Task: estimate the PBEsol+DMFT result for HfTaFe4 (F-43m).
Answer: largest persistent d-electron local moment in the paramagnet 0.845 μ_B and largest instantaneous d-shell magnetic moment 1.996 μ_B

Q: What does hybrid DFT (HSE06) give for Mg10SeSTe8 (C222)?
A: The formation enthalpy is -1.10 eV/atom.